Simulation summary

## NH2/NH-terminated a-Si3N4 (4.3 NH2 nm⁻², 4.3 NH nm⁻²), etch step (*N)2(*NH)Si(NH2) + HF(g) → (*N)(*NH)SiF(NH2) + *NH (HF breaking the Si-N back bond (to *N), with a neighbouring group of the surface as the proton's relay), Si center with Si-N distances of 1.71, 1.71, 1.81 and 1.85 Å before reaction, 1.85 Å bond cleaved, 1.16 nm² simulation cell
HSE06-D3(BJ)//r2SCAN+rVV10 results
remark: r2SCAN+rVV10 missed its lab check on barriers; a higher saddle may lie on the way; its edge-sharing tetrahedra may be unusually reactive; one patch of a glass that a learned potential made; one site of one small amorphous model; the saddle covers only a later part of the step; the saddle covers only part of the step; the surface is metastable, as it has a lower form
backward barrier: 2.28 eV

## pristine Pt(111) surface, reaction MoO2Cl2 → MoO2Cl* + Cl* (dissociative adsorption), lateral cell area of 1.07 nm²
rev-vdW-DF2//r2SCAN+rVV10 results
remark: r2SCAN+rVV10 missed its lab check on barriers; a higher saddle may lie on the way; a lower path may exist; its electronic state is in doubt; the saddle covers only a later part of the step; the saddle covers only part of the step; the saddle may be that of another motion
reverse activation barrier Ea(rev): 0.02 eV

## (0001) surface of GaN with an Cl : top-Ga ratio of 3 : 4, etch step *GaCl2 + *N + HF(g) + H2O(g) → *GaCl2-F + *N-H + H2O(g), where F is shared with Ga (HF splitting its H-F bond over GaCl2 and N, with H2O as the proton's relay), A = 1.05 nm² per surface cell
ωB97M-V//r2SCAN+rVV10 results
remark: not checked against measurements; a higher saddle may lie on the way; other bonds change too; the polar slab has an unscreened field; the product isn't quite the equation's; the saddle covers only a later part of the step; the saddle covers only part of the step
Ea,rev (from the adsorbed products): 1.43 eV

## otherwise clean Si0.5Ge0.5(001)-2×1, strained to the lattice of Si (−2.0%), reaction Si2H5* → SiH(SiH3)* + H* (decomposition of an adsorbed fragment; the group's H moves to a surface Si atom that is three or more bonds from its site, and its Si atom bonds to a surface Si atom that is bonded to its site) at the two atoms of one dimer (Si-Si2H5 and Si-H), 2.36 nm² cell
RPBE//r2SCAN+rVV10 results
remark: r2SCAN+rVV10 missed its lab check on barriers; a lower path may exist; a spin crossing wasn't calculated; a state with two lone dangling bonds may have a lower, spin-polarized form; a structure isn't fully relaxed; one random arrangement of the alloy
ΔE‡_rev, largest rise from a minimum to a saddle: 0.53 eV

## an As dangling bond (backed by two Ga and one As) near the interface of Al2O3 on As-terminated GaAs(001), 1.6 Å into the GaAs from interface 2, the lower As-terminated (001) face of GaAs against Al2O3, total charge 0, reaction: As-H + H2O → As-OH + H2
r2SCAN+rVV10 results
remark: one path at one site in one model; a route with other bond changes is lower; an end point may not be fully relaxed; more than one step, with one saddle converged; a lower spin state wasn't relaxed; not checked against measurements
backward barrier: 2.00 eV

## otherwise clean Si(001)-2×1 with an in-plane strain of −3.0%, reaction SiH3* → SiH2* + H* (decomposition of an adsorbed fragment; the group's H moves to a surface Si atom that is three or more bonds from its site, and its Si atom bonds to a surface Si atom that is two bonds from its site) at the two atoms of one dimer (Si-SiH3 and Si-H), lateral cell area of 2.22 nm²
RPBE//r2SCAN+rVV10 results
remark: r2SCAN+rVV10 missed its lab check on barriers; a state with two lone dangling bonds may have a lower, spin-polarized form
reverse activation barrier Ea(rev): 1.37 eV

## α-cristobalite SiO2(101) with 4.9 single silanols per nm², reaction O-Mg(C5H5)* + O3 → O-Mg(C5H5O3)* (oxidant's insertion; following O-H* + MgCp2 → O-Mg(C5H5)* + CpH; the grafted Mg is bonded to one O and one OH of the surface), 1.63 nm² cell
RPBE//r2SCAN+rVV10 results
remark: not checked against measurements; a barrierless path may exist; a higher saddle may lie on the way; a spin crossing wasn't calculated; its electronic state is in doubt; one determinant describes ozone poorly; other bonds change too; the saddle covers only part of the step; the saddle may be that of another motion
reverse barrier from an intermediate: 1.11 eV
overall kinetic barrier (largest cumulative energy climb between any state and a later one): 0.18 eV

## a Si dangling bond (backed by two Si and one O) near the interface of HfO2/SiO2 on Si(001) (model 2), 0.5 Å into the Si from interface 1, the upper (001) face of Si against SiO2, total charge 0, reaction: Si• + NH3 → Si-NH2 + H
r2SCAN results
remark: one path at one site in one model; the bonds that change differ from those named; the released atom ends up bonded, not free; not checked against measurements
backward barrier: 1.43 eV

## unsaturated bond on a Si atom bonded to three other Si atoms, close to the interface of SiO2 on Si(001), model 3, 0.8 Å into the Si from interface 2, total charge 0, reaction: Si• + HCl → Si-Cl + H
HISS results
remark: one path at one site in one model; the released atom ends up bonded, not free; may include a change elsewhere in the stack; not checked against measurements
backward barrier: 1.17 eV

## AlN(10-10) with coadsorbed NH2 (one on each surface Al) and H (one on each surface N), etch step *Al + *NH + HF(g) + HF(g) → *Al-F + *NH-H + HF(g) (HF splitting its H-F bond over Al and NH, with a second HF as the proton's relay), 0.93 nm² slab model
HSE06-D3(BJ)//r2SCAN+rVV10 results
remark: not checked against measurements; a higher saddle may lie on the way; other bonds change too; the saddle covers only a later part of the step; the saddle covers only part of the step
reverse barrier height measured from the adsorbed product state: 0.05 eV

## fluorinated rutile GeO2(110), with 5.6 terminal F and 5.6 bridging F per nm², etch step *GeF2 + *O + HF(g) + HF(g) → *GeF2-F + *O-H + HF(g) (HF splitting its H-F bond over GeF2 and O, with a second HF as the proton's relay), at a site with one Ge that starts bonded to O at 1.84, O at 1.84, O at 1.86, O at 1.86, F at 1.92 and F at 1.92 Å, 1.07 nm² cell
HSE06-D3(BJ)//r2SCAN+rVV10 results
remark: not checked against measurements; other bonds change too; sensitive to the slab's thickness; the product isn't quite the equation's
reverse barrier height measured from the adsorbed product state: 0.21 eV

## clean GaAs(111)B-2×2, reaction Ga(C2H5)3(g) → Ga(C2H5)2* + C2H5* (dissociative adsorption) at two atoms of one trimer (bare As and bare As), 1.66 nm² cell
rev-vdW-DF2//r2SCAN+rVV10 results
remark: r2SCAN+rVV10 missed its lab check on barriers; other bonds change too
reverse activation barrier Ea(rev): 0.68 eV

## oxygen vacancy near the Al2SiO5/GaN(0001) interface, 0.8 Å into the amorphous Al2SiO5 from interface 1, the Ga face, (0001), of GaN against Al2SiO5, total charge 0, reaction: the O vacancy + H2 → 2 H on its cations
HISS results
remark: one path at one site in one model; not checked against measurements
backward barrier: 1.30 eV

## regular O atom near the a-Al2O3/a-In3GaZn2O8 interface, 3.9 Å into the amorphous In3GaZn2O8 from interface 1, total charge +1, reaction: O-H → H on another O, sought towards the channel's middle
r2SCAN results
remark: one path at one site in one model; may include a change elsewhere in the stack; the products have a lower arrangement; HSE06 and r2SCAN have different tops; not checked against measurements
backward barrier: 0.30 eV

## amorphous Si2N2O surface bearing 1.7 NH2 groups, 3.4 OH groups and 3.4 NH groups per square nanometer, etch step (*O)Si(OH)3 + H2O(g) + H2O(g) → *OH + H2O(g) + Si(OH)4(g) (H2O breaking the last Si-O back bond, with a second H2O as the proton's relay; once the site has reacted with 2 H2O), Si center with Si-O distances of 1.62, 1.63, 1.63 and 1.68 Å before reaction, 1.68 Å bond cleaved, 1.18 nm² simulation cell
r2SCAN+rVV10 results
remark: this method missed its lab check on barriers; a higher saddle may lie on the way; its edge-sharing tetrahedra may be unusually reactive; one patch of a glass that a learned potential made; one site of one small amorphous model; the saddle covers only a later part of the step; the saddle covers only part of the step; the surface is metastable, as it has a lower form
reverse barrier height measured from the adsorbed product state: 2.23 eV

## dangling bond of Ge3≡Ge• type near the Ge(001)/GeO2 interface, 1.5 Å into the Ge from interface 2, total charge 0, reaction: Ge-H + H2O → Ge-OH + H2
r2SCAN+rVV10 results
remark: one path at one site in one model; the products have a lower arrangement; not checked against measurements
backward barrier: 1.50 eV
ΔE_rxn: 0.35 eV

## Cl-covered Ta(110) (0.8 Cl atoms per nm² on the terrace), etch step *TaCl + *Cl → TaCl2(g) (the Ta is an adatom, and takes Cl from the terrace), A = 1.23 nm² per surface cell
RPBE//r2SCAN+rVV10 results
remark: not checked against measurements; a higher saddle may lie on the way; the product is barely a minimum
Ea,rev (from the adsorbed products): 0.09 eV

## unsaturated Ga bond with As_2O back-bonds near the interface of Al2O3 on cation-terminated In0.5Ga0.5As(001), 0.5 Å into the In0.5Ga0.5As from interface 2, the lower cation-terminated (001) face of In0.5Ga0.5As against Al2O3, total charge 0, reaction: Ga• + H2S → Ga-SH + H
RPBE results
remark: one path at one site in one model; the released atom ends up bonded, not free; the end is hardly a minimum; not checked against measurements
backward barrier: 0.02 eV
ΔE_rxn: 0.94 eV

## regular O atom near the interface of SiO2 on Si0.75Ge0.25(001) strained to Si, 0.5 Å into the amorphous SiO2 from interface 2, total charge +1, reaction: H in a bond of the channel → H on the interface's O
r2SCAN results
remark: one path at one site in one model; an end point may not be fully relaxed; not checked against measurements
backward barrier: 1.02 eV

## dangling bond of Ge3≡Ge• type near the Ge(001)/HfO2 interface, 0.7 Å into the Ge from interface 2, the lower (001) face of Ge against HfO2, total charge 0, reaction: Ge-H + HF → Ge-F + H2
r2SCAN+rVV10 results
remark: one path at one site in one model; an end point may not be fully relaxed; more than one step, with one saddle converged; HSE06 and r2SCAN have different tops; not checked against measurements
backward barrier: 1.13 eV

## a Si dangling bond (backed by three Si) near the interface of HfO2 on Si(001), 0.7 Å into the Si from interface 2, the lower (001) face of Si against HfO2, total charge 0, reaction: Si-H → bare Si + H on a nearby anion
HSE06 results
remark: one path at one site in one model; the atom ends bonded to another, not bare; this method missed its lab check
backward barrier: 0.98 eV
ΔE_rxn: 0.27 eV